According to optB86b-vdW, an antiparallel bilayer of GaSe-type AlSe on GaSe in AbbA CbbC stacking (anion positions in capital letters, lowest plane first, strained to remove the lattice mismatch) (remark: not checked against measurements) has an electrostatic potential difference (vacuum above minus vacuum below) of 51.8 mV, an interlayer shear mode frequency in the rigid-layer approximation of 14.5 cm^-1 and a wavenumber of the rigid-layer breathing mode of 26.6 cm^-1.

According to r2SCAN, interstitial H in non-crystalline In-Ti oxide of metal ratio In:Ti = 5:1 (Fermi level at the conduction band edge, relative to ½H2) (remark: a learned potential made the glass; not checked against measurements; single trapped electrons weren't searched, and may be lower in hybrids) has a root-mean-square deviation of the formation energy from its site average, charge +1 of 0.27 eV and a formation energy standard deviation across sites (charge -1, -1 state restricted to the hydride) of 0.29 eV.

According to r2SCAN, an O atom (bonded to 1 In and 3 Zn; 2.80 Å from the defect) at an O vacancy holding one H (charge -1; as H on metal; the missing O was bonded to 1 In and 3 Zn; nearest metals Zn at 2.2 Å, Zn at 2.2 Å, Zn at 2.2 Å, In at 2.3 Å and Zn at 2.7 Å) in amorphous In-Zn mixed oxide with a molar In-to-Zn ratio of 1:1 (remark: not checked against measurements; a learned potential made the glass; it may ionize in a larger cell; metals trap two of the electrons, and in HSE06 such forms are almost never as stable as charge +1; without the cell's charged background, about 0.2 eV higher per unit of positive charge; with the core hole its sign may differ) has an initial-state contribution to the O 1s binding energy shift from the average over O atoms in the defect-free film of 0.24 eV and an initial-state ΔBE(O 1s) vs. the same atom without the defect of 0.06 eV.

At the r2SCAN on PBEsol geometries level, anti-site disordering in tetragonal Al3Ti intermetallic in I4/mmm (D0₂₂, order parameter η = 0.75, η = 1 for full order and 0 for a random solution, moments initially aligned) (remark: this functional tends to overestimate metals' moments; relaxed without spin) shows a magnetic moment magnitude averaged over atoms of 0.01 μ_B and a largest local magnetic moment magnitude of 0.44 μ_B.

At the r2SCAN+rVV10 level, wurtzite-type GaN with zinc substituted on 25% and germanium on 25% of the cation sites (cell and ions relaxed to zero stress, single Ga24Zn12Ge12N48 SQS cell) shows an average Born effective charge of Ga perpendicular to the c axis of 2.69 e, a mean Born dynamical charge of Ga along [0001] or [001] (c axis) of 2.81 e, an average Born effective charge of Zn perpendicular to the c axis of 1.92 e, a mean Born dynamical charge of Zn along [0001] or [001] (c axis) of 2.06 e, an average Born effective charge of Ge perpendicular to the c axis of 3.13 e and a mean Born dynamical charge of Ge along [0001] or [001] (c axis) of 3.27 e.

At the HSE06 level, V_Si near the Si2N2O/Si(001) interface (depth 2.1 Å in Si (interface 2), site coordinated by 4 Si) (remark: one site in one model; this method missed its lab check) shows an a_iso (29Si, atom with the most spin, q = -1) of -529.7 MHz.

According to HSE06 on r2SCAN geometries, an In atom (bonded to 6 O at 2.08 to 2.44 Å) in amorphous In-Ga-Zn-O (In:Ga:Zn = 10:1:1) (undefected host, quenched structure no. 7) (remark: such values missed their lab check, which had only other elements; a learned potential made the glass) has a ¹¹⁵In NQCC (C_Q) of -250 MHz.

According to r2SCAN, vacancy-mediated Sc diffusion in hexagonal tungsten carbide (WC) in P-6m2 (on the W sublattice, in a pair with one W vacancy) has a Q_Bader(Sc), lowest-energy state of 1.64 e, a μ(Sc) in the lowest-energy state of 0 μ_B, a defect relaxation volume in the ground state of 1.1 Å3, a d_min(Sc-C) in the lowest-energy configuration of 2.22 Å and a d_min(Sc-W) in the lowest-energy configuration of 2.82 Å.

At the transition-state theory on r2SCAN+rVV10 level, the etch step SF6(g) → F (on 2 Zr) + SF5 (on 1 O and 1 Zr) (SF6 breaking its S-F bond) on uncovered monoclinic ZrO2 (001) (1.07 nm² surface cell) (remark: not checked against measurements; a lower path may exist; the surface is metastable, as it has a lower form) shows a log10 of the reaction rate per free site (s⁻¹) from the gas at 1 Torr and 25 °C of -8.8, a log10 of the reaction rate per free site (s⁻¹) from the gas at 1 Torr and 250 °C of -3.5, a log10 of the reaction rate per free site (s⁻¹) from the gas at 1 Torr and 600 °C of -0.4, a log10 of the rate constant (s⁻¹) from the adsorbed state at 25 °C of -4.8, a log10 of the rate constant (s⁻¹) from the adsorbed state at 250 °C of 3.2 and a log10 of the rate constant (s⁻¹) from the adsorbed state at 600 °C of 7.6.

According to PBEsol, the band of the C-C stretch of CH bonded to two C and Ir (mixed with the bend of CH bonded to two C and Ir; the higher in wavenumber of 2 such; one mode per cell) at the reacting site before the step C5H5* + H* → CpH (earlier: CpH dissociates at a bond to H) on adsorbate-free Ir(111) (cell area 1.0 nm²) (remark: not checked against measurements) has an infrared intensity I_⊥ (per cell, field perpendicular to the surface plane) of 0.1 km/mol.

According to r2SCAN, polar orthorhombic (Pca21) Hf0.5Zr0.5O2 with Al on 6.25% of the cation sites and H on 3.12% of the anion sites (stress-free, one quasi-random Hf15Zr15Al2O62H2 cell, single domain, axis 1 the long one and 3 along the polarization as counted from fluorite) (remark: not checked against measurements) has an elastic modulus C11 of 330 GPa, an elastic modulus C22 of 388 GPa, an elastic modulus C33 of 389 GPa, an elastic modulus C23 of 131 GPa, an elastic modulus C13 of 100 GPa and an elastic modulus C12 of 129 GPa.

At the HSE06 level, a Si dangling bond (backed by two Si and one O) with added O near the interface of HfO2/SiO2 on Si(001) (0.5 Å inside the Si from interface 4, where its bottom (001) surface meets SiO2) (remark: one site in one model; the site was built around H, so may be tight; a lower structure may be missing; not checked against measurements) shows a binding energy of O relative to a free O atom (positive if bound), charge state 0 before and after binding of 5.40 eV.

At the r2SCAN level, the Li(Zn)–Li(Zn) complex in monoclinic indium gallium zinc oxide (InGaZnO4) in P2/m (ordered cation arrangement, net magnetization 1 μB (q = -1), 0 μB (q = -2)) (remark: the pair isn't bound at some charges; such energies were too low in their lab check) shows a vertical optical ionization energy, hole to the valence band, initial charge state -1 of 1.76 eV.

According to r2SCAN+rVV10, the WF6 adsorption complex on clean Ru(10-10) (adsorbed without dissociation, 1.09/nm²) has a deformation energy of the substrate of 0.19 eV, an E_def(adsorbate) of 5.77 eV, an E_int between the deformed adsorbate and surface of -8.52 eV and a nonlocal correlation contribution to the adsorption energy (dispersion) of -0.66 eV.

According to RPBE on r2SCAN geometries, a Ru(Os) center in cubic OsAl intermetallic in Pm-3m (element-rich limits at μ_i = μ_i(pure element) or where a vacancy formation energy reaches zero, other compounds neglected) (remark: not checked against measurements) has a dissolution energy of Ru from bulk Ru (Os-rich) of -0.53 eV and a dissolution energy of Ru from bulk Ru (Al-rich) of -1.26 eV.

According to r2SCAN+rVV10, a free-standing (110) film of 10 cation layers cut from rock salt (Fm-3m) ZnO (2×2 cell, with 5 H2O taken up on each face per 51 Å² cell) (remark: not checked against measurements) has a mean cation–anion bond length in cation layer 1 (numbered from the surface, average of the two faces) of 2.067 Å, a mean cation–anion bond length in cation layer 2 (numbered from the surface, average of the two faces) of 2.109 Å, a mean cation–anion bond length in cation layer 3 (numbered from the surface, average of the two faces) of 2.125 Å, a mean cation–anion bond length in cation layer 4 (numbered from the surface, average of the two faces) of 2.130 Å and a mean cation–anion bond length in cation layer 5 (numbered from the surface, average of the two faces) of 2.130 Å.

According to HISS, an O vacancy near the interface between amorphous SiO2 and monolayer MoS2, SiO2 on top (3.2 Å into the amorphous SiO2 from interface 1, total charge 0, reaction: Si-Si + H2 → Si-H + H-Si) (remark: one path at one site in one model; may include a change elsewhere in the stack; not checked against measurements) has a barrier for the forward reaction of 2.43 eV, an E_a,rev of 3.31 eV and an energy of reaction (final minus initial state) of -0.88 eV.

According to HSE06-D3//r2SCAN+rVV10, CH4 adsorbed on amorphous Si3N4 with 4.3 F and 4.3 NH per nm² (adsorbed without dissociation, 0.86/nm²) (remark: not checked against measurements; one small patch, and a learned potential made the glass; the surface is metastable, as it has a lower form) has an electronic adsorption energy ΔE_ads, exothermic negative of -0.25 eV.

According to ωB97X-D3(BJ), the saddle point for the gas-phase Ta(CH3O)Br4 + CH3OH → Ta(CH3O)2Br3 + HBr protonolysis reaction (singlet pathway) has a breaking tantalum–bromine bond distance of 2.92 Å, a MBO(Ta–Br) for the breaking bond of 0.41, a breaking hydrogen–oxygen bond distance of 1.52 Å, a MBO(H–O) for the breaking bond of 0.15, a r(Ta–O) for the bond being formed of 1.97 Å and a Mayer bond index for the forming Ta-O bond of 0.88.

At the r2SCAN ΔSCF level, an O atom (neighbours Ga at 1.80 Å (which has 4 O), Ga at 1.82 Å (4 O), In at 2.20 Å (6 O); 2.54 Å from the defect) at an O vacancy (charge +2; the missing O was bonded to 1 In and 2 Ga; nearest metals Ga at 2.6 Å, In at 2.7 Å, In at 2.9 Å, Ga at 2.9 Å and Ga at 3.5 Å) in amorphous In-Ga oxide (In:Ga = 2:1) (remark: not checked against measurements; a learned potential made the glass; includes a lasting rearrangement of the glass; without the cell's charged background, about 0.2 eV higher per unit of positive charge) shows an O 1s chemical shift in binding energy, referenced to the average of all O sites in the defect-free film of 0.62 eV.

At the r2SCAN level, a Nb(B) center in cubic BAs in F-43m shows a distance between Nb and its nearest neighbor As in the +2 charge state of 2.34 Å, an off-center distance of the Nb dopant, charge state +2 of 0.97 Å, a distance between Nb and its nearest neighbor B in the +1 charge state of 2.17 Å, an off-center distance of the Nb dopant, charge state +1 of 1.97 Å, a distance between Nb and its nearest neighbor B in the -1 charge state of 2.13 Å and an off-center distance of the Nb dopant, charge state -1 of 2.00 Å.

At the HSE06 level, a V_N–H complex near the pseudomorphic Al0.25Ga0.75N/GaN(0001) interface (1.6 Å into the Al0.25Ga0.75N from interface 2, the N face, (000-1), of GaN against Al0.25Ga0.75N) (remark: one site in one model; a metastable level; this method missed its lab check) shows an energy of the +1/0 transition level relative to the valence-band edge of GaN of 2.03 eV.

According to rev-vdW-DF2//r2SCAN+rVV10, the reaction Hf* + F* + Hacac(g) → Hf(acac)* + HF(g) at a top Hf atom (originally bonded to 6 F) on amorphous-phase HfOF2 (1.39 nm² surface cell) (remark: not checked against measurements; one site of one small amorphous model) has a reaction energy of ligand uptake of -0.48 eV.

According to ωB97M-V/C-PCM//B3LYP-D4, Hf–O bond cleavage in Hf(OH)F2-OHf(OH)3 (a cluster model of HfO2) by HF together with H3O⁺ in aqueous solution (via initial addition of the incoming ligand to the metal, 1 M etchant as a preformed complex, 3 added explicit waters) (remark: this method missed its lab check; a structure keeps a stray imaginary mode; includes the metal's uptake of water; the metal may hold too few waters; forms with a further bridge, which can be much lower, were left out) has a G(TS1) − G(separated reactants) for Hf–F formation at 25 °C of -190.6 kJ/mol.